Simulation summary

As1 Bi3 In4 [R3m, No. 160] was studied in SevenNet-l3i5 (machine-learned potential), where its V/N equals 38 Å³ per atom.
ordered ZnGe<sub>0.5</sub>Si<sub>0.5</sub>SbAs [C2, No. 5] was studied in mBEEF, where its V/N equals 25 Å³ per atom.
Within r2SCAN, Zn2SSe [I-42d] (-0.5% biaxial strain in the (110) plane) is found to have a lowest optical-branch frequency at the BZ center (negative for an imaginary mode) of 79.33 cm^-1.
Within LDA, MoCoNi<sub>2</sub>Al<sub>2</sub> intermetallic [I4/mmm, No. 139] (remark: doubtful: it includes the strain energy of another functional's geometry) is found to have a formation energy referenced to the P4/mmm phases of MoNi<sub>3</sub>Al<sub>2</sub> and MoCo<sub>3</sub>Al<sub>2</sub> of 10.85 meV/atom.
Within PBEsol, cadmium magnesium selenide (Cd<sub>2</sub>Mg<sub>5</sub>Se<sub>7</sub>) [R3m, No. 160] is found to have a hole effective mass (harmonic mean over directions) of 0.477 mₑ, a shear modulus (VRH average) of 15.01 GPa, an isotropic Young's modulus in the Voigt–Reuss–Hill (VRH) scheme of 40.84 GPa, a second-order elastic constant C<sub>11</sub> of 73.91 GPa and a second-order elastic constant C<sub>12</sub> of 38.80 GPa.
YPdAlSi2 [I-4m2] was studied in BEEF-vdW, where its formation enthalpy equals -0.7 eV atom⁻¹.
Within HSE06+D3, In2TeS4 [C2/m] (-2.25% biaxial strain in the (001) plane) (remark: without LO-TO splitting) is found to have a maximum zone-center phonon frequency (no LO-TO splitting) of 364 cm^-1.
ordered Ga<sub>0.25</sub>Al<sub>0.75</sub>N [P-43m, No. 215] (at 20 GPa) was studied in PET-OMat-S (machine-learned potential), where its isotropic average of the lattice thermal conductivity tensor at 300 K equals 161.3 W/m-K and its average κ<sub>L</sub> at 300 K (isotopically pure) equals 173.7 W/m-K.